[DFT (r2SCAN)] underdense amorphous InGaZnO4 of density 5.24 g/cm³, In atom (bonded to 5 O; 2.75 Å from the defect) at interstitial H (charge +1; as a hydroxyl; nearest metals Zn at 2.5 Å, Zn at 2.6 Å, Zn at 2.6 Å, In at 2.7 Å and In at 3.2 Å) (remark: not checked against measurements; a learned potential made the glass; includes a lasting rearrangement of the glass; without the cell's charged background, about 0.2 eV higher per unit of positive charge; with the core hole its sign may differ): In 1s XPS binding energy shift (initial-state approximation) referenced to the mean of all In sites in the defect-free film = 0.10 eV, initial-state chemical shift of the In 1s XPS binding energy from the same atom's defect-free value = 0.25 eV